First-principles data

DFT (PBE) predicts that rhombohedral MgHfO3 [R3m] (remark: doubtful) has an avg. NN distance at the Hf site (3 neighbors) of 1.995 Å.